Calculated properties

- wurtzite aluminum arsenide (11-20), 8.1 Å slab: PBEsol surface energy per unit area 0.73 J m-2
- platinum (001), 9.9 Å slab: r²SCAN (remark: doubtful: it includes the strain energy of another functional's geometry) surface energy per unit area 2.05 J m-2; vs experiment: Pt (Fm-3m): mean surface energy = 2.28 J/m² (solid at melting point)